{"compound": "AmCl₂", "space_group": "P2₁/c", "method": "GGA-PBEsol", "total magnetic moment per atom [μB per atom]": 2.33}
{"compound": "Zn₂SbPO₆", "space_group": "Cmcm", "method": "HSE", "remark": "doubtful: it includes the strain energy of another functional's geometry", "E_f [eV/atom]": -1.85}